Computed values

Interstitial Al in corundum (alumina) (charge 0, spin 1/2, about C3 symmetry, nucleus: Al with 3 O at 1.81 Å, part of the defect and with the most spin) was studied in HSE06 (remark: the state is in doubt; the isotropic part lacks core polarization), where its ²⁷Al principal hyperfine constant A$_{ii}$ (smallest in magnitude) equals 678 MHz, its ²⁷Al principal hyperfine constant A$_{ii}$ (middle in magnitude) equals 678 MHz and its aluminum-27 A-tensor principal value with the largest magnitude equals 787 MHz.
Within HSE06, a vacancy of N in wurtzite AlN [P63mc] (charge +2, spin 1/2, about C3v symmetry, nucleus: Al with 4 N at 1.86 to 1.93 Å, 5.1 Å from the atom with the most spin, mean of 3 alike) (remark: the isotropic part lacks core polarization) is found to have a ²⁷Al principal hyperfine constant A$_{ii}$ (smallest in magnitude) of 2.36 MHz, a ²⁷Al principal hyperfine constant A$_{ii}$ (middle in magnitude) of 2.48 MHz and an aluminum-27 A-tensor principal value with the largest magnitude of 3.69 MHz.